{"formula": "TaNbTe8", "sg": "P422", "xc": "r2SCAN meta-GGA", "remark": "doubtful: the cell and its end members may not have kept one structure", "ΔE_mix vs. P4/mcc NbTe₄ and P4/mcc TaTe₄ [meV per atom]": -0.864}